DFT results

crystal, case, method, remark, C_Q (e²qQ/h) of ¹⁷O [MHz]
amorphous InGaZnO4 quenched at 270 K/ps, "O atom (bonded to 1 In and 3 Zn; 3.17 Å from the defect) at an O vacancy holding one H (charge +1; as H on metal; the missing O was bonded to 2 In and 1 Ga; nearest metals Ga at 1.9 Å, In at 2.3 Å, In at 2.6 Å, Zn at 2.8 Å and In at 3.1 Å)", LAK on r2SCAN geometries, "such values missed their lab check; a learned potential made the glass; the sign means little, as η is near 1", -2.33